Computed values

An isolated sheet of Y2C2IBr was studied in PBEsol (remark: doubtful: it includes the strain energy of another functional's geometry), where its E_form equals -1.12 eV/atom.
A (110)-oriented surface of Mn (Fm-3m, no. 225) (5.0 Å film) was studied in WC (remark: doubtful: it includes the strain energy of another functional's geometry), where its surface energy equals 3.40 J m⁻².
An isolated sheet of In3Se2S (Cm, no. 8) (2 layers) was studied in PBE+D3(BJ), where its ionization potential equals 5.76 eV.
Within r2SCAN, Ti_Hf in C14 HfAl2 (P63/mmc, no. 194) (1 in 12) is found to have an a-axis length of 5.213 Å, a lattice parameter c of 8.630 Å, an average bond length at the dopant site (16 nearest neighbors) of 3.090 Å and a per-atom volume change ΔV/V0 of -0.567 %.
A (10-10)-oriented surface of ZrSiC2 (P63mc, no. 186) (8.5 Å film) was studied in PBE, where its electron affinity equals 2.89 eV.
Within PET-MAD-S 1.6 (machine-learned potential), the (100) surface of NaLaTi2O6 (I-42m) (8.2 Å film) is found to have a surface energy of 1.20 J m⁻².
Ga2Al3P4As (Cm, no. 8) was studied in PET-MAD-S 1.6 (machine-learned potential), where its Hill-averaged shear modulus GH equals 46.64 GPa, its E_Hill equals 116.2 GPa, its Poisson's ratio (Voigt–Reuss–Hill average) equals 0.246, its empirically estimated Vickers hardness equals 7.042 GPa, its longitudinal acoustic velocity (polycrystalline average) equals 6.440 km/s and its vt (polycrystal) equals 3.738 km/s.
Within HSE06@PBE, Si5Ge7N16 (P1, no. 1) is found to have a theoretical widest gap in the density of states around EF of 4.485 eV and a theoretical energy gap between occupied and unoccupied states of 4.485 eV.
A (10-10)-oriented surface of Sc2CO (R-3m, no. 166) (4.6 Å film) was studied in LDA, where its electronic density of states near the Fermi level (within about 0.2 eV) equals 0.349 states/eV per atom.
Within PBEsol, a (110)-oriented surface of InP (16.7 Å film) is found to have a theoretical smallest direct gap of 0.971 eV. In the lab, bulk InP (sphalerite, F-43m) shows a band gap of 1.35 eV (at Γ).
Within PBE, a (010)-oriented surface of CoB4 (Pnnm, no. 58) (8.0 Å film) is found to have an electronic density of states near the Fermi level (within about 0.2 eV) of 0.336 states/eV per atom.
Within PW91, H_i^{0} in MgZn5O6 (Cm, no. 8) (24-atom cell, from the pure elements) (remark: doubtful: it includes the strain energy of another functional's geometry) is found to have a defect formation energy of 1.42 eV.